Computed values

- CNVZr (R-3m, No. 166): r²SCAN density of states within about 0.4 eV of the Fermi energy 0.469 states/eV per atom
- AsSbTe3 (Pnma, No. 62): TASK directional harmonic mean hole mass ⟨1/mh*⟩⁻¹ 0.277 m_e
- IrRuScTa (F-43m, No. 216), neutral antisite Ru on the Sc sublattice (Ru_Sc), 32-atom host supercell, chemical potentials taken from the elemental phases: DFT-LDA (remark: doubtful: it includes the strain energy of another functional's geometry) E_f 1.94 eV
- zinc-blende GaN, Cr atom occupying a Ga lattice site (Cr_Ga), dopant: Cr, 6.25%: r²SCAN+rVV10 total magnetization of the cell 2.926 μ_B, largest local magnetic moment (spin contribution) 2.404 μ_B
- C3Nb2Zr2 (R3m, No. 160), neutral missing C atom (v_C) (site 3 of 3), supercell of 28 atoms: r²SCAN density of states within about 0.4 eV of the Fermi energy 0.470 states/eV per atom
- Br4FeLi2 (Cmmm, No. 65), Cr atom occupying a Fe lattice site (Cr_Fe), on 1 of 4 sublattice sites: r²SCAN+rVV10 ΔE_sub -0.67 eV
- (110)-oriented ScTe surface (P4/nmm, No. 129), 11.3 Å slab: GGA-PBEsol surface energy σ 0.45 J m⁻²
- Ba2Br2CN2 (C2/m, No. 12), neutral missing Ba atom (v_Ba), supercell of 28 atoms: HSEsol calculated largest spacing between adjacent energy levels near the Fermi level 3.918 eV, calculated highest occupied to lowest unoccupied eigenvalue gap 0.529 eV, total magnetization of the cell 2 μ_B, largest local magnetic moment (spin contribution) 0.407 μ_B